{"compound": "trigonal Sc2CBr2", "space_group": "P-3m1", "method": "r²SCAN", "net magnetic moment [μB/atom]": 0.00}
{"compound": "Zr4C3", "space_group": "I4132", "method": "r²SCAN", "net magnetic moment [μB/atom]": 0.00}
{"compound": "rhombohedral RbLiHfTeO6", "space_group": "R3", "method": "r2SCAN+rVV10", "net magnetic moment [μB/atom]": 0.00}
{"compound": "Ca2HfCrC2N2", "space_group": "P63/mmc", "method": "r²SCAN", "net magnetic moment [μB/atom]": 0.00}
{"compound": "Cs3AgTe", "space_group": "P4/nmm", "method": "r²SCAN", "net magnetic moment [μB/atom]": 0.00}
{"compound": "triclinic Sn2VO4F", "space_group": "P-1", "method": "r2SCAN+rVV10", "net magnetic moment [μB/atom]": 0.00}
{"compound": "monoclinic SrNi3O6", "space_group": "C2/m", "method": "r2SCAN+U", "net magnetic moment [μB/atom]": 0.00}
{"compound": "tetragonal Sr2Fe3O6Te", "space_group": "I4/mmm", "method": "r²SCAN", "net magnetic moment [μB/atom]": 0.00}
{"compound": "ScIn3O3", "space_group": "P1", "method": "r²SCAN", "net magnetic moment [μB/atom]": 0.00}
{"compound": "orthorhombic Ag2TaSbO6", "space_group": "Imm2", "method": "r²SCAN", "net magnetic moment [μB/atom]": 0.00}
{"compound": "orthorhombic FeOCl", "space_group": "Pca21", "method": "r2SCAN+U", "net magnetic moment [μB/atom]": 0.00}
{"compound": "Mn2IF3", "space_group": "Pc", "method": "r2SCAN+U", "net magnetic moment [μB/atom]": 0.00}